[r2SCAN meta-GGA] CaAl2Si2-type BaMg2As2 [P-3m1], (11-20) surface, 11.2 Å film: electron affinity = 2.65 eV
[EAM (force field)] WPt5Cu4 [P4/mmm], (110) surface, 5.9 Å film: surface energy = 2.38 J/m²
[r2SCAN meta-GGA] As4Ba3Si2 [#15]: energy of formation = -1.00 eV per atom
[DFT (PBEsol)] NbSnTi2 [#123], molybdenum incorporated on the titanium sublattice (Mo_Ti), 1 in 16: density of states within about 0.4 eV of the Fermi level = 0.794 states/eV per atom
[r²SCAN+D3(BJ)] BiGaPd2Ti2 [#122], neutral antisite palladium on the bismuth sublattice (Pd_Bi), 24-atom cell, from the pure elements: defect formation energy = 2.05 eV
[SOGGA] Al2In3Ti3, slab model of the (10-10) surface, about 13 Å thick (on the ordered crystal's own axes), with Sn for the outermost Al: work function = 4.08 eV
[HSE06 hybrid DFT] AgAsCuO4 [#82] (remark: doubtful: it relaxed to a cell whose proportions differ from the given one's by over 8%): largest spin moment on one atom = 0.789 μB
[r2SCAN meta-GGA] AuPd2Sn4 [#12]: shortest distance between two atoms = 2.691 Å